Simulation summary

Crystal  Symmetry  Case  Theory  Theoretical smallest valence-to-conduction band gap at the same k-point [eV]
GaBN2  P3m1  (11-20) surface, 5.7 Å film  GLLB-SC  3.894
Cu1 S3 Sc1 Sn1(110) surface  Cmc21  slab thickness = 10.8 Å  HSE12  2.680